Computed values

Within r2SCAN+rVV10, a single adatom of Hf at a step of type A (square microfacet) on Re(0001) (remark: this method missed its lab check on metal adatoms) is found to have an atomic adsorption energy at the ascending step edge, relative to the free atom (negative if bound) of -7.836 eV.

The Zr_Si-Sn_Si associate in alpha-quartz silicon dioxide (charge +1, spin 1/2, about C1 symmetry, nucleus: Zr with 6 O at 1.89 to 2.74 Å, part of the defect, 2.33 Å from the atom with the most spin) was studied in hybrid DFT (HSE06), where its ⁹¹Zr nuclear quadrupole coupling constant (NQCC) equals -70.8 MHz, its electric field gradient asymmetry parameter equals 0.51, its Voronoi atomic spin population ρ equals -0.013 electrons, its s-projected spin magnetization within the atom's PAW sphere equals -0.002 electrons and its N_d↑ − N_d↓ in the atom's PAW sphere equals -0.009 electrons.

Within RPBE at r2SCAN's lattice, the H_i-W_Hf associate in ordered Hf0.5Zr0.5O2 in Pc (polar orthorhombic phase, Hf and Zr in alternate (001) planes, charge 0, C1 symmetry, local vibrational mode: the highest of 3, mainly a stretch of W-H) is found to have a harmonic vibrational frequency of 2011 1/cm.

the reaction Ru(cyclo[CH2CHCHCHCHCH])(PhEt)* → Ru(PhEt)* + cyclo[CH2CHCHCHCHCH]* on Ru(10-11) (PhEt: ethylbenzene) was studied in optB88-vdW//rev-vdW-DF2 (remark: the same calculation in rev-vdW-DF2 missed its lab check; an adsorbate's ring lies on the surface, and has nearly left its metal; the saddle is mainly another motion than the bond's breaking), where its forward barrier E_a,fwd, referenced to the adsorbed reactant equals 0.29 eV.

Within HSE06+D3(BJ)//r2SCAN+rVV10, a 6-atom Ta cluster on monolayer MoSe2 (unreacted with the surface) (remark: the same calculation in r2SCAN+rVV10 missed its lab check; rests on an intact structure that is metastable against reacting with the surface; the flat form isn't level) is found to have an energy of the heaped or upright form relative to the flat-lying form of -3.49 eV.

Within DFT (r2SCAN), an O atom (bonded to 3 In and 1 Zn; 2.98 Å from the defect) at an O vacancy (charge 0; the missing O was bonded to 1 In and 2 Ga; nearest metals In at 1.6 Å, Ga at 1.7 Å, Ga at 2.2 Å, Zn at 3.4 Å and Zn at 3.5 Å) in amorphous In-Ga-Zn oxide (In:Ga:Zn = 2:1:1) (remark: such values missed their lab check; a learned potential made the glass; the sign means little, as η is near 1) is found to have a nuclear quadrupole coupling constant C_Q of ¹⁷O of 1.83 MHz and a quadrupolar asymmetry parameter η_Q of 0.97.

Within optB86b-vdW, a bilayer of SnSSe (S-Sn-Se from the bottom) midway between AbC AcB and AbC BaC stacking (sites labeled bottom to top, uppercase for anions and lowercase for cations) (remark: not checked against measurements; sensitive to the choice of valence shells) is found to have a total energy relative to the AbC AcB stacking of 16.45 meV per unit cell and a spacing of the atomic planes bounding the van der Waals gap of 3.092 Å.

Within hybrid DFT (HSE06), Ir on In's site in bixbyite In2O3 in Ia-3 (charge +2, spin 1, on the In site with 6 O at a mean 2.18 Å, about Ci symmetry, nucleus: In with 6 O at 2.10 to 2.41 Å, 3.39 Å from the atom with the most spin, mean of 2 alike) (remark: the isotropic part lacks core polarization) is found to have an isotropic part of the ¹¹⁵In hyperfine interaction of 36.7 MHz and a b(¹¹⁵In) (A∥ = a + 2b) of 4.07 MHz.